Formula & Space group & Functional & Result & experiment \\
\hline
tetragonal Sr₃BaSb₂O & #107 & r2SCAN+rVV10 & formation energy from the elements -1.9 eV/atom & - \\
orthorhombic InSr₃P₃ & #62 & r2SCAN+rVV10 & crystallographic density Dx 4.08 g/cm^3; E_hull (compound itself excluded from the hull) -29 meV/atom; E_coh 3.90 eV/atom & density 4.06 g/cm³ (orthorhombic, X-ray density) \\
hexagonal GaHf₂C & #194 & DFT (r2SCAN) & shear elastic modulus 110 GPa; Young's modulus 265 GPa & - \\
CsGdSiS4 & P212121 & DFT (r2SCAN) & shear elastic modulus 14 GPa; Young's modulus 34 GPa & - \\